| Crystal | Space group | Case | Method | Result |
|---|---|---|---|---|
| L1₁-ordered CuPt | - | - | r2SCAN meta-GGA | average volume per atom 14 Å³ per atom |
| Ti4YSrBaKO12 | Amm2 | - | HSE06 hybrid DFT | computed smallest direct gap 3.89 eV; computed E_g^SOC 3.88 eV; ρ 4.79 g/cc; decomposition energy (negative if stable) 23 meV atom⁻¹ |
| HfGe2 | P6222 | - | r2SCAN+rVV10 | shear modulus G 98 GPa; Young's modulus 234 GPa |
| CuAu-I ordered GaInAs2 | P-4m2 | Se_As defect | the study of a defect (r2SCAN+rVV10, against HSE06's band edges) | defect formation energy E_f (E_F at midgap, most favorable chemical potentials) 0.09 eV |
| AlCa3LiAs2Se2 | P2/m | (113) surface plane | r2SCAN+rVV10 | surface energy γ 0.7 J/m^2 |
| ZnNa2SiO4 | Pc | - | HSE06 hybrid DFT | formation energy from the elements -2.2 eV per atom |
| Ca3Sr2Si2N6 | C2/m | - | r2SCAN meta-GGA | shear modulus G 44 GPa; Young's modulus 115 GPa |
| Ca8W7TeO32 | P-4 | (111) surface | r2SCAN meta-GGA | surface energy γ 0.7 J/m^2 |